Calculated properties

At the r²SCAN ΔSCF level, a Zn atom (neighbours O at 1.92, 1.95 and 2.16 Å; H at 1.58 Å; nearest metal Ga at 2.84 Å; 1.58 Å from the defect) at an O vacancy holding one H (charge -1; as H on metal; the missing O was bonded to 2 Ga and 1 Zn; nearest metals Ga at 1.5 Å, Ga at 1.5 Å, Zn at 2.0 Å, Zn at 3.8 Å and In at 3.8 Å) in amorphous InGaZnO₄ (a-InGaZnO₄) (remark: not checked against measurements; a learned potential made the glass; metals trap two of the electrons, and in HSE06 such forms are almost never as stable as charge +1; without the cell's charged background, about 0.2 eV higher per unit of positive charge) shows an E_B(Zn 2p) − ⟨E_B(Zn 2p, defect-free film)⟩ of 0.10 eV.